Calculations on rhombohedral MnPd₂Al₄ (R3̄m, rhombohedral) (alternating spin-up and spin-down (101̄1) planes) with hybrid DFT (HSE06) yield a density of states within about 0.4 eV of the Fermi energy of 0.276 states/eV per atom and a maximum local spin moment of 3.789 μ_B. Calculations on ZrPdAuIn (F-43m) with DFT-PBEsol yield a mean atomic volume of 18.2 Å^3/atom.